DFT results

r2SCAN + T-matrix and Boltzmann transport run on 4H-SiC (space group P63mc), interstitial Fe, 4H polytype, charge -2, no free-carrier scattering, averaged over directions (remark: this method missed its lab check on dopants that give free carriers; the defect's scattering is probably a little low; rough, as it's largely extrapolated to long waves) finished: lattice thermal conductivity at 300 K (1e21 defects/cm³) = 78.0 W/(m K)